DFT results

We ran r2SCAN+U on praseodymium orthoferrite (FePrO₃) and found that its bulk modulus B is 180 GPa.

When chalcopyrite copper gallium telluride is calculated with DFT-r2SCAN, the volumetric mass density is 5.90 g/cm³, the energy relative to the most stable decomposition products is -54 meV per atom and the cohesive energy of the solid is 3.16 eV atom⁻¹. When it is measured, the density is 5.87 g/cm³ (chalcopyrite) and the cohesive energy is 3.239 eV per atom (heat of atomization).

When monoclinic MgY₄S₇ [No. 8] is calculated with DFT-r2SCAN, the volume is 22.1 Å³ per atom.

We ran r2SCAN+rVV10 on Ta2SeI6 [P-1] and found that its net spin moment is 0.00 μB per atom.

We ran DFT-r2SCAN on tetragonal CuCsBr₂ [No. 122] and found that its volume is 32.3 Å³ per atom.

When orthorhombic MgCa₂P₂ [No. 36] is calculated with DFT-r2SCAN, the volume is 23.6 Å³ per atom.

When tetragonal NaBa₂VO₆ [No. 140] is calculated with an optimally tuned hybrid (PBE-based, with a spin-orbit correction), the theoretical direct–fundamental bandgap difference (optimally tuned hybrid functional) is 0.04 eV.

We ran DFT-PBE on B2 AuTm (remark: 4f moments left out) and found that its net spin moment is 0.00 μB per atom.

When monoclinic VMn₂O₄ [No. 15] is calculated with DFT-r2SCAN, the theoretical bandgap is 0.53 eV.

When monoclinic SnMnO₂ [No. 9] is calculated with r2SCAN+U, the volumetric mass density is 5.40 g/cm³ and the energy relative to the most stable decomposition products is 227 meV per atom.

We ran DFT-r2SCAN on GdRh6Zn3 [P6/mmm] and found that its volumetric mass density is 10.06 g/cm³, its energy relative to the most stable decomposition products is 225 meV per atom, its cohesive energy of the solid is 4.37 eV atom⁻¹ and its N(EF) is 0.69 per eV per atom.

We ran r2SCAN+U on hexagonal Mo₂FeO₇ [No. 176] and found that its volume is 19.1 Å³ per atom.

We ran DFT-HSE06 on monoclinic Au₃AgO₄ [No. 12] and found that its theoretical direct gap Eg^dir is 1.95 eV.

When ScHf3Te2 [C2/m] is calculated with r2SCAN+rVV10, the volumetric mass density is 9.44 g/cm³, the energy relative to the most stable decomposition products is 29 meV per atom, the cohesive energy of the solid is 5.61 eV atom⁻¹ and the N(EF) is 0.66 per eV per atom.

When rhombohedral NaAlC₂O₆ [No. 167] is calculated with DFT-r2SCAN, the volumetric mass density is 2.88 g/cm³ and the cohesive energy of the solid is 5.78 eV atom⁻¹.

We ran DFT-r2SCAN on tetragonal Mn₄ThCa₂Si₄ [No. 139] and found that its volume is 19.2 Å³ per atom.